Computed values

HSE06 run on 4H-SiC, iron replacing silicon (FeSi), 4H polytype, charge +2, spin 1, on the hexagonal site of Si, about C3v symmetry, nucleus: Si with 4 C at 1.87 to 1.92 Å, 3.11 Å from the atom with the most spin, mean of 9 alike (remark: may be spin-contaminated; the isotropic part lacks core polarization) finished: ²⁹Si isotropic hyperfine coupling constant = -13.8 MHz, ²⁹Si dipolar hyperfine coupling T (A∥ = a_iso + 2T) = -1.19 MHz
HSE06 run on quartz (SiO₂) in P3₂21, gold in an interstitial position (Auᵢ), charge +2, spin 1/2, about C2 symmetry, nucleus: Si with 4 O at 1.57 to 1.70 Å, 2.91 Å from the atom with the most spin, mean of 2 alike (remark: the isotropic part lacks core polarization) finished: ²⁹Si isotropic hyperfine coupling constant = 4.01 MHz, ²⁹Si dipolar hyperfine coupling T (A∥ = a_iso + 2T) = 0.39 MHz
r²SCAN on HSE06 geometries run on diamond cubic Si in Fd-3m, Al on Si's site next to Au on Si's site, charge -1, spin 1/2, about Cs symmetry, nucleus: Si with 4 Si at 2.36 Å, 3.82 Å from the atom with the most spin, mean of 2 alike (remark: the isotropic part lacks core polarization) finished: ²⁹Si isotropic hyperfine coupling constant = -26.3 MHz, ²⁹Si dipolar hyperfine coupling T (A∥ = a_iso + 2T) = -4.18 MHz
HSE06 run on sinoite (Si₂N₂O), oxygen–silicon divacancy (VO–VSi), charge -1, spin 1/2, about C1 symmetry, nucleus: Si with 3 N at 1.63 to 1.78 Å and 1 O at 1.67 Å, 4.45 Å from the atom with the most spin (remark: the isotropic part lacks core polarization) finished: ²⁹Si isotropic hyperfine coupling constant = -8.93 MHz, ²⁹Si dipolar hyperfine coupling T (A∥ = a_iso + 2T) = -1.20 MHz
PBEsol on HSE06 geometries run on beta-Si₃N₄, antimony replacing nitrogen (SbN), charge -1, spin 1/2, on the N site with 3 Si at a mean 1.74 Å, about Cs symmetry, nucleus: Si with 3 N at 1.76 to 1.83 Å and 1 Sb at 2.36 Å, with the most spin (remark: this charge is never the stable one; the isotropic part lacks core polarization) finished: ²⁹Si isotropic hyperfine coupling constant = -464 MHz, ²⁹Si dipolar hyperfine coupling T (A∥ = a_iso + 2T) = -27.7 MHz